Calculated properties

r²SCAN predicts that SnCs2O3 (Cmcm) has an E_f of -1.75 eV per atom. r²SCAN predicts that KNaCd2F6 (Pmc21) has an E_f of -2.67 eV per atom. r2SCAN+rVV10 gives LaI2 (I4/mmm) an E_f of -1.65 eV per atom. r²SCAN gives La2SbO2 (I4/mmm) an E_f of -2.95 eV per atom. r²SCAN predicts that HfThAsTe2 (Cmcm) has an E_f of -1.15 eV per atom. r²SCAN predicts that Cu3Gd2 (Cmce) has an E_f of -0.15 eV per atom. r²SCAN predicts that Sr2Ca(BO3)2 (C2/m) has an E_f of -3.11 eV per atom. r2SCAN+rVV10 gives AuThTe (P4/nmm) an E_f of -1.05 eV per atom. Experimentally, PbO (α, red, tetragonal, P4/nmm) has a formation enthalpy of -218.99 kJ/mol (298.15 K). r2SCAN+rVV10 gives PbO (P6_3mc) an E_f of -0.99 eV per atom. r²SCAN gives Ca3GeO5 (P4/nmm) an E_f of -2.86 eV per atom. r2SCAN+U predicts that MoLa2O6 (I-42m) has an E_f of -3.07 eV per atom. r2SCAN+rVV10 gives AlTl2F5 (P4/mmm) an E_f of -2.93 eV per atom.